{"formula": "two-layer NbNi₂Te₂ slab", "xc": "r2SCAN+rVV10", "remark": "this method failed a lab check: work of separation", "work of separation [J/m²]": 0.375}
{"formula": "P21/m PbTi3O7(100) on Pm-3m CsPbCl3(110)", "xc": "r2SCAN+rVV10", "work of separation [J/m²]": 0.414, "shortest distance across [Å]": 2.59, "interface dipole [eV]": -0.528}
{"formula": "Ta₃B₂(110) (P4/mbm) on a NdGaO₃(100) (Pnma) substrate", "xc": "r2SCAN+rVV10", "remark": "this method failed a lab check: work of separation", "work of separation [J/m²]": 3.02}
{"formula": "NiS(02-21) (R3m) on an YSi₂(001) (I4₁/amd) substrate, fit 4", "xc": "r2SCAN+rVV10", "work of separation [J/m²]": 1.75, "shortest distance across [Å]": 2.21, "contact potential [eV]": 0.848}
{"formula": "I4/mmm Mn2Au(001) on Fm-3m Pd(111), fit 2", "xc": "r2SCAN+rVV10", "work of separation [J/m²]": 4.10, "shortest distance across [Å]": 2.35, "contact potential [eV]": -1.38}
{"formula": "KI(100) (Fm-3m) on a Zr₃GeO₈(001) (I-42m) substrate", "xc": "r2SCAN+rVV10", "work of separation [J/m²]": 0.397, "shortest distance across [Å]": 2.96, "interface dipole [eV]": -1.00}
{"formula": "CuRhO₂(01-12) (R-3m) on a ZnIn₂Te₄(100) (I-4) substrate", "xc": "r2SCAN+rVV10", "work of separation [J/m²]": 0.633, "shortest distance across [Å]": 2.28, "interface dipole [eV]": -0.397}
{"formula": "AlInAs₂(100) (P-4m2) [zincblende (110)] on a Bi₂OS₂(001) (P4/nmm) substrate", "xc": "r2SCAN+rVV10", "work of separation [J/m²]": 0.524, "shortest distance across [Å]": 2.43, "interface dipole [eV]": 0.482}
{"formula": "ZrTe(11-20) (P-6m2) on a Cu(111) (Fm-3m) substrate, fit 3", "xc": "r2SCAN+rVV10", "work of separation [J/m²]": 1.90, "shortest distance across [Å]": 2.52, "contact potential [eV]": -1.24}
{"formula": "Bi(0001) (R-3m) on a Ba₂Bi₂O₅(10-1) (P2₁/c) substrate", "xc": "r2SCAN+rVV10", "remark": "this method failed a lab check: work of separation", "work of separation [J/m²]": 0.318}
{"formula": "CuInS₂(101) (I-42d) on an AgAlO₂(10-10) (P6₃/mmc) substrate", "xc": "r2SCAN+rVV10", "work of separation [J/m²]": 0.713, "shortest distance across [Å]": 2.17, "interface dipole [eV]": 0.993}
{"formula": "MgGeP₂(001) (I-42d) on a Sr₂TiO₄(001) (I4/mmm) substrate, fit 2", "xc": "r2SCAN+rVV10", "work of separation [J/m²]": 1.22, "shortest distance across [Å]": 1.73, "interface dipole [eV]": 4.36}
{"formula": "Nb(100) (Im-3m) on a ZnSiN₂(010) (Pna2₁) substrate", "xc": "r2SCAN+rVV10", "remark": "this method failed a lab check: work of separation", "work of separation [J/m²]": 3.05}
{"formula": "ScAs(100) (Fm-3m) on a ScS(100) (Fm-3m) substrate", "xc": "r2SCAN+rVV10", "work of separation [J/m²]": 0.784, "shortest distance across [Å]": 2.91, "contact potential [eV]": 1.52}
{"formula": "Pm-3n Mo3Ge(111) on Pmn21 WTe2(001)", "xc": "r2SCAN+rVV10", "work of separation [J/m²]": 1.67, "shortest distance across [Å]": 2.73, "contact potential [eV]": -0.640}
{"formula": "YSb(100) (Fm-3m) on an YF₃(010) (Pnma) substrate", "xc": "r2SCAN+rVV10", "remark": "this method failed a lab check: work of separation", "work of separation [J/m²]": 0.615}